a mean-field microkinetic model on rev-vdW-DF2 (worse than guessing on published processes) run on thermal ALD, Ni(CH2CHCH2)Cp/HCOOH, Ni on Ni(111), doses: 10 Pa for 2 s then 100 Pa for 10 s, with 5 s purges (remark: this model missed its lab check; may miss an oxide, with no Hubbard U; the model has no sink for the precursor's carbon, so any that stays limits growth; self-limited growth) finished: net growth per cycle (GPC) of Ni at 400 °C = 2.3 atoms/nm²
HSE06 ΔSCF on r2SCAN+rVV10 geometries run on am-InGaZnO4 with a surface OH concentration of 6.9 per nm², Sn atom (in C5H14NOSn; bonded to O, C and N, and to 2 O of the surface) of the adsorbed product of the step O-Sn(iPr)(NMe2)2* + H2O → O-Sn(iPr)(NMe2)(OH)* + HNMe2 (earlier: Sn(iPr)(NMe2)3 binds at O-H and loses NMe2 as HNMe2), coverage 0.86 per nm² (remark: its lab check passed, but had no case like this; one small patch, and a learned potential made the glass; the surface is metastable, as it has a lower form; its calibration, in a metal, may not carry over; the product may have lower forms) finished: Sn 3d5/2 binding energy (referenced to the vacuum level of the adsorbate-free surface, calibrated to one measured line) = 491.27 eV
r2SCAN+rVV10 run on wurtzite ZnS doped with 50% Cd on the cation sites, stress-free, one quasi-random Zn24Cd24S48 cell finished: crystal volume per cation-sublattice site = 44.04 Å^3, ratio of the c to the a lattice parameter = 1.634, mean internal coordinate u = 0.3754
rev-vdW-DF2 run on bare wurtzite ZnO(10-10), ordered monolayer of the phosphonic acid C11H26NO3P (R-PO(OH)2 → RPO3H* + H*, R = 11-aminoundecyl, H* on a surface anion), 3.98 molecules per nm², 2 per cell (remark: a proton has passed between the heads, so the equation gives their average form) finished: tail gauche bond count = 0 per cell, mean number of adsorbate–substrate bonds = 1.5 per molecule, average length of the bonds between the molecule's oxygen and surface zinc = 1.94 Å
r2SCAN on HSE06 geometries run on bixbyite In2O3 (No. 206), Mo incorporated on the In sublattice neighboring Mg incorporated on the In sublattice (MoIn–MgIn), charge +1, spin 1/2, on the In site with 6 O at a mean 2.18 Å and the In site with 6 O at a mean 2.19 Å, about C1 symmetry, nucleus: In with 6 O at 2.12 to 2.29 Å, 3.34 Å from the atom with the most spin finished: N↑ − N↓ in the atom's Voronoi cell = 0.014 electrons
HSE06 run on interstitial O atom in the vicinity of the a-HfO2/a-InGaZn4O7 interface, 0.5 Å into the amorphous InGaZn4O7 from interface 1, bonded to 2 O at charge +2, bonded to 2 Hf + 1 Zn at charge -2 (remark: one site in one model; its depth differs with its charge; this method missed its lab check) finished: isotropic hyperfine coupling constant A_iso of the 17O nucleus with the most spin density, charge state +1 = -57.7 MHz
HSE06 run on Si2CN4 (No. 41), Ga incorporated on the C sublattice (GaC) (remark: this charge state isn't settled) finished: nearest-neighbour Ga–N distance, charge state -1 = 1.69 Å, distance of the Ga atom from the lattice site, charge -1 = 0.09 Å, nearest-neighbour Ga–N distance, charge state -3 = 1.78 Å, distance of the Ga atom from the lattice site, charge -3 = 1.16 Å
G0W0@ωB97X-D3(BJ)//ωB97X-D3(BJ) run on gaseous PCl5, name: phosphorus pentachloride (remark: not checked against measurements) finished: binding energy of the occupied level numbered 10 from the HOMO, degenerate sets counted once = 20.3 eV, binding energy of the occupied level numbered 11 from the HOMO, degenerate sets counted once = 24.8 eV, binding energy of the occupied level numbered 12 from the HOMO, degenerate sets counted once = 25.5 eV, binding energy of the occupied level numbered 13 from the HOMO, degenerate sets counted once = 26.6 eV, binding energy of the occupied level numbered 14 from the HOMO, degenerate sets counted once = 28.8 eV